Calculated properties

* α-cristobalite SiO₂(101) slab bearing 4.9 single silanols (≡Si-OH) per square nanometer of surface, band of the O-H stretch of weakly hydrogen-bonded OH bonded to Si (2 modes per cell) at the reacting site before the step O-HfCl3* + H2O2 → O-HfCl2(OOH)* + HCl (earlier: HfCl4 binds at O-H and loses Cl as HCl), supercell cross-section 1.6 nm²: GGA-PBEsol (remark: not checked against measurements; rough, from few k-points) in-plane IR intensity per cell (x + y) 660 km/mol